Computed values

Compound, Case, Functional, Remark, Result
the aqueous cleavage of the Si-Si bond of SiH(SiH3)2-SiH3 (a cluster model of silicon) by NH3, "3 further explicit waters, etchant at 1 mol/L, direct path with no adduct", LC-ωPBE-D3(BJ)/SMD//B3LYP-D4, this method missed its lab check, "Gibbs energy barrier at 25 °C (largest rise from the reactants or any minimum reached first) 160.7 kJ/mol; log10 of the Eyring rate per bond in s⁻¹ (25 °C, 1 mol/L of etchant) -15.4"
hydroxylated m-HfO2(-111) with terminal and bridging OH coverages of 2.3 and 2.3 nm⁻², "Hf atom (in C6H18HfN3; bonded to 3 N, and to 2 O of the surface) of the adsorbed product of the step O-H* + HfCp(NMe2)3 → O-Hf(NMe2)3* + CpH, coverage 0.76 per nm²", PBEsol ΔSCF on r2SCAN+rVV10 geometries, not checked against measurements; the product may have lower forms; less sure for a transition metal in a compound, core-level Hf 4f7/2 binding-energy shift (relative to Hf bonded to 3 N and 5 C in gaseous HfCp(NMe2)3) 0.13 eV